Simulation summary

Li4Pd7Ge6 in Im-3m / r2SCAN meta-GGA / mass density 7.56 g/cc / ΔE vs. competing phases 9 meV atom⁻¹ / cohesive energy 3.94 eV atom⁻¹ / electronic density of states at the Fermi level N(E_F) 0.36 per eV per atom
KNa3MgCr3O12 in C2/c, no spin / r2SCAN meta-GGA / mass density 2.92 g/cc / cohesive energy 4.64 eV atom⁻¹
Na2MgTiS4 in Pc / r2SCAN meta-GGA / mass density 2.03 g/cc / ΔE vs. competing phases 56 meV atom⁻¹ / cohesive energy 4.04 eV atom⁻¹
KGeTaS5 in P1 / r²SCAN+rVV10 / mass density 3.91 g/cc / ΔE vs. competing phases -11 meV atom⁻¹ / cohesive energy 4.58 eV atom⁻¹
LuF3 in Pnma / r2SCAN meta-GGA / mass density 8.31 g/cc / cohesive energy 6.13 eV atom⁻¹ [experiment: density = 8.29 g/cm³ (293 K)]
Tl2Ni2Te3 in I4/mmm / r²SCAN+rVV10 / mass density 8.39 g/cc / ΔE vs. competing phases 61 meV atom⁻¹ / cohesive energy 3.35 eV atom⁻¹ / electronic density of states at the Fermi level N(E_F) 0.53 per eV per atom
La3PbH in Pm-3m / r2SCAN meta-GGA / mass density 7.71 g/cc / cohesive energy 3.94 eV atom⁻¹ / electronic density of states at the Fermi level N(E_F) 1.027 per eV per atom
LaFe2P2 in I4/mmm / DFT (PBEsol) / mass density 6.79 g/cc / electronic density of states at the Fermi level N(E_F) 0.76 per eV per atom
Zr6RuSb2 in P-6 / r2SCAN meta-GGA / mass density 7.45 g/cc / ΔE vs. competing phases 112 meV atom⁻¹ / cohesive energy 5.61 eV atom⁻¹ / electronic density of states at the Fermi level N(E_F) 0.79 per eV per atom
ZrSi2-type HfGe2 / r2SCAN meta-GGA / mass density 10.07 g/cc / ΔE vs. competing phases -20 meV atom⁻¹ / cohesive energy 5.19 eV atom⁻¹ / electronic density of states at the Fermi level N(E_F) 0.26 per eV per atom
CaCd2Sb2 in P63/mmc / r²SCAN+rVV10 / mass density 5.82 g/cc / cohesive energy 2.61 eV atom⁻¹
In2Sn2Te3 in R-3m / r²SCAN+rVV10 / mass density 6.44 g/cc / cohesive energy 3.10 eV atom⁻¹ / electronic density of states at the Fermi level N(E_F) 0.097 per eV per atom
LiSc2Ru in Fm-3m / r2SCAN meta-GGA / mass density 4.74 g/cc / cohesive energy 4.33 eV atom⁻¹ / electronic density of states at the Fermi level N(E_F) 0.705 per eV per atom
Os2O5Cl2 in I4/mmm / r2SCAN meta-GGA / mass density 5.80 g/cc / ΔE vs. competing phases 24 meV atom⁻¹ / cohesive energy 4.59 eV atom⁻¹ / electronic density of states at the Fermi level N(E_F) 0.60 per eV per atom
CsBiSe2 in C2/c / DFT (PBE) / mass density 4.68 g/cc / ΔE vs. competing phases 26 meV atom⁻¹ / cohesive energy 2.88 eV atom⁻¹
KSCl6 in R-3m / r2SCAN meta-GGA / mass density 2.30 g/cc / ΔE vs. competing phases 127 meV atom⁻¹ / cohesive energy 2.07 eV atom⁻¹ / electronic density of states at the Fermi level N(E_F) 0.39 per eV per atom
Sr6PdPt in P312 / DFT (PBE) / mass density 3.91 g/cc / ΔE vs. competing phases 11 meV atom⁻¹ / cohesive energy 2.80 eV atom⁻¹ / electronic density of states at the Fermi level N(E_F) 0.39 per eV per atom
Na3NO4 in Cm / r2SCAN meta-GGA / mass density 2.63 g/cc / ΔE vs. competing phases 54 meV atom⁻¹ / cohesive energy 3.52 eV atom⁻¹
TbAl4 in Imma / r2SCAN meta-GGA / mass density 4.70 g/cc / ΔE vs. competing phases 10 meV atom⁻¹ / electronic density of states at the Fermi level N(E_F) 0.23 per eV per atom [experiment: TbAl4 (phase not stated): density = 4.661 g/cm³ (X-ray density)]
Be3WN4 in Pmn21 / r2SCAN meta-GGA / mass density 6.23 g/cc / ΔE vs. competing phases -10 meV atom⁻¹ / cohesive energy 5.79 eV atom⁻¹
LuInF6 in Fm-3m / r2SCAN meta-GGA / mass density 4.52 g/cc / ΔE vs. competing phases 41 meV atom⁻¹ / cohesive energy 5.06 eV atom⁻¹
TcO2F3 in P21/c / r²SCAN+rVV10 / mass density 4.01 g/cc / ΔE vs. competing phases 8 meV atom⁻¹ / cohesive energy 4.42 eV atom⁻¹
H2Si2O3 in P6mm / r2SCAN meta-GGA / mass density 1.53 g/cc / ΔE vs. competing phases 46 meV atom⁻¹ / cohesive energy 5.12 eV atom⁻¹ [experiment: H2Si2O3 (R-3): density = 1.88 g/cm³ (293 K)]
Hf2NbSb in I-4 / r2SCAN meta-GGA / mass density 11.21 g/cc / ΔE vs. competing phases 90 meV atom⁻¹ / cohesive energy 5.75 eV atom⁻¹ / electronic density of states at the Fermi level N(E_F) 0.62 per eV per atom